According to r²SCAN+rVV10, Pt3GeBi5 (P31m) has a wavelength at the reflectance minimum of 650 nm and a reflectance at the dip of 60 %.

At the r2SCAN meta-GGA level, AgSc2La (P4/mmm) shows a wavelength at the reflectance minimum of 650 nm and a reflectance at the dip of 55 %.

According to r2SCAN meta-GGA, GaCu3Ti (Cmcm) has a wavelength at the reflectance minimum of 440 nm and a reflectance at the dip of 41 %.

At the r2SCAN meta-GGA level, InAgCoLa2 (P4/mmm) shows a wavelength at the reflectance minimum of 520 nm and a reflectance at the dip of 45 %.

At the r2SCAN meta-GGA level, CuBa2Ge3 (Fmmm) shows a wavelength at the reflectance minimum of 450 nm and a reflectance at the dip of 39 %.

At the r2SCAN meta-GGA level, Ag5LaCa4 (P4/mmm) shows a wavelength at the reflectance minimum of 610 nm and a reflectance at the dip of 59 %.

According to r2SCAN meta-GGA, Np2AsON (P3m1) has a wavelength at the reflectance minimum of 720 nm and a reflectance at the dip of 40 %.

According to r2SCAN meta-GGA, Ga2Ni3Tm (P6/mmm) has a wavelength at the reflectance minimum of 690 nm and a reflectance at the dip of 60 %.

According to r2SCAN meta-GGA, Hf6CoAs2 (P-62m) has a wavelength at the reflectance minimum of 540 nm and a reflectance at the dip of 48 %.

At the r²SCAN+rVV10 level, AuLa6Se5 (C2/m) shows a wavelength at the reflectance minimum of 510 nm and a reflectance at the dip of 16 %.

At the r2SCAN meta-GGA level, ZnAg (Cmcm) shows a wavelength at the reflectance minimum of 490 nm and a reflectance at the dip of 60 %.

According to r2SCAN meta-GGA, RhNiMg4 (I422) has a wavelength at the reflectance minimum of 440 nm and a reflectance at the dip of 49 %.

According to r2SCAN meta-GGA, Nb4Ga2CN (P-3m1) has a wavelength at the reflectance minimum of 500 nm and a reflectance at the dip of 49 %.

At the r2SCAN meta-GGA level, Sn2Ga3IrSc3 (P-62m) shows a wavelength at the reflectance minimum of 530 nm and a reflectance at the dip of 47 %.

According to r2SCAN meta-GGA, FeMn3 (I4/mmm) has a wavelength at the reflectance minimum of 490 nm and a reflectance at the dip of 53 %.

According to r2SCAN meta-GGA, GaAuV2 (P4/nmm) has a wavelength at the reflectance minimum of 650 nm and a reflectance at the dip of 49 %.

According to r2SCAN meta-GGA, Sn4Cu4Ho3 (Immm) has a wavelength at the reflectance minimum of 600 nm and a reflectance at the dip of 45 %.

According to r²SCAN+rVV10, YLa4As5 (I4/m) has a wavelength at the reflectance minimum of 500 nm and a reflectance at the dip of 31 %.

At the r2SCAN meta-GGA level, Fe4ScY (F-43m) shows a wavelength at the reflectance minimum of 410 nm and a reflectance at the dip of 47 %.

According to r2SCAN meta-GGA, TlSr3Li2 (P-3m1) has a wavelength at the reflectance minimum of 620 nm and a reflectance at the dip of 50 %.

According to r2SCAN meta-GGA, Zn5Ni4Y2 (Fmmm) has a wavelength at the reflectance minimum of 520 nm and a reflectance at the dip of 50 %.

At the r2SCAN meta-GGA level, Sr2SiN2 (Cmce) shows a wavelength at the reflectance minimum of 710 nm and a reflectance at the dip of 16 %.

At the r2SCAN meta-GGA level, Hf6ScN8 (Fm-3m) shows a wavelength at the reflectance minimum of 490 nm and a reflectance at the dip of 7 %.

At the r2SCAN meta-GGA level, Pd2MgBa (Pmmn) shows a wavelength at the reflectance minimum of 450 nm and a reflectance at the dip of 39 %.